When Zn$_3$FeO$_4$ (Cmcm, No. 63) is calculated with r²SCAN+U, the maximum local moment m$_{max}$ is 3.39 μB, the saturation magnetic polarisation J$_s$ is 0.00 T and the energy change from FM to the most stable non-FM ordering is -12 meV per magnetic atom.

When BaTi$_2$O$_4$ (P4/mmm, No. 123) is calculated with r²SCAN+U, the maximum local moment m$_{max}$ is 0.51 μB, the saturation magnetic polarisation J$_s$ is 0.00 T, the magnitude of the spin polarization at the Fermi level is 5 % and the energy change from FM to the most stable non-FM ordering is -30 meV per magnetic atom.

We ran r²SCAN+rVV10 on CuCo2Se3 (Cmcm) and found that its maximum local moment m$_{max}$ is 1.59 μB, its saturation magnetic polarisation J$_s$ is 0.00 T, its magnitude of the spin polarization at the Fermi level is 0.00 % and its energy change from FM to the most stable non-FM ordering is -63 meV per magnetic atom.

We ran r2SCAN on Co$_3$Ni$_3$C (P$\bar{3}$m1, No. 164) (remark: the magnetic order is undecided) and found that its maximum local moment m$_{max}$ is 1.99 μB, its saturation magnetic polarisation J$_s$ is 1.21 T, its magnitude of the spin polarization at the Fermi level is 68 % and its energy change from FM to the most stable non-FM ordering is 0.0 meV per magnetic atom.

We ran r2SCAN on Co2O3 (C2/m) and found that its maximum local moment m$_{max}$ is 2.54 μB, its saturation magnetic polarisation J$_s$ is 0.00 T and its energy change from FM to the most stable non-FM ordering is -200 meV per magnetic atom.

We ran r²SCAN+U on SrFeSi2O6 (P-1) and found that its maximum local moment m$_{max}$ is 3.36 μB, its saturation magnetic polarisation J$_s$ is 0.00 T and its energy change from FM to the most stable non-FM ordering is -1 meV per magnetic atom.

When Gd$_3$Nb$_4$O$_3$ (P2$_1$/m, No. 11) is calculated with r2SCAN, the maximum local moment m$_{max}$ is 6.94 μB, the saturation magnetic polarisation J$_s$ is 0.00 T, the magnitude of the spin polarization at the Fermi level is 0.00 % and the energy change from FM to the most stable non-FM ordering is -53 meV per magnetic atom.

Experimentally, NiFe1.50Al0.50O4 (alloy, Fd-3m) has a saturation moment per atom of 0.141 μB (quenched from 1350 C, extrapolated to 0 K). When Ni$_2$Fe$_3$AlO$_8$ (Imma, No. 74) is calculated with r²SCAN+U, the maximum local moment m$_{max}$ is 3.91 μB, the saturation magnetic polarisation J$_s$ is 0.00 T and the energy change from FM to the most stable non-FM ordering is -136.1 meV per magnetic atom.

We ran HSE06 on Lu$_2$RuO$_5$ (P2$_1$/c, No. 14) and found that its maximum local moment m$_{max}$ is 1.21 μB, its saturation magnetic polarisation J$_s$ is 0.00 T and its energy change from FM to the most stable non-FM ordering is -5 meV per magnetic atom.

We ran r2SCAN on CoRuAs4 (P2/m) and found that its maximum local moment m$_{max}$ is 0.24 μB, its saturation magnetic polarisation J$_s$ is 0.00 T and its energy change from FM to the most stable non-FM ordering is -3 meV per magnetic atom.

We ran r²SCAN+rVV10 on Fe$_2$SeS$_2$ (P$\bar{1}$, No. 2) and found that its maximum local moment m$_{max}$ is 3.24 μB, its saturation magnetic polarisation J$_s$ is 0.06 T, its magnitude of the spin polarization at the Fermi level is 44 % and its energy change from FM to the most stable non-FM ordering is -275 meV per magnetic atom.

When La5V2O12 (C2) is calculated with r²SCAN+U (remark: the magnetic order is undecided), the maximum local moment m$_{max}$ is 0.75 μB, the saturation magnetic polarisation J$_s$ is 0.04 T and the energy change from FM to the most stable non-FM ordering is 0.0 meV per magnetic atom.